According to HSE06-D3(BJ)//r²SCAN+rVV10 with a CCSD(T) cluster correction, the etch step (*Si)(*SiH)2SiF + HF(g) → (*Si)(*SiH)SiF2 + *SiH2 (HF breaking the Si-Si chain bond) on Si(110), with one H on each top Si atom (1.25 nm² cell) (remark: r2SCAN+rVV10 missed its lab check on barriers) has a reaction barrier measured from the adsorbed initial state of 2.21 eV, a TS energy relative to isolated reactants of 1.97 eV and a reverse activation energy of 2.30 eV. According to ωB97M-V//r²SCAN+rVV10 with a CCSD(T) cluster correction, the etch step (*O)SiF3 + HF(g) → *OH + SiF4(g) (HF breaking the last Si-O back bond; once the site has reacted with 2 HF) on amorphous SiO2 with 4.1 OH per nm² (at a site where one Si atom starts bonded to F at 1.57, F at 1.57, F at 1.57, O at 1.59 Å, 1.45 nm² cell) (remark: r2SCAN+rVV10 missed its lab check on barriers; one patch of a glass that a learned potential made; one site of one small amorphous model; the surface is metastable, as it has a lower form) has a reaction barrier with respect to the adsorbed reactant of 1.55 eV, a transition state energy with respect to the separated reactants of 0.85 eV and a reverse barrier from the adsorbed products of 1.13 eV.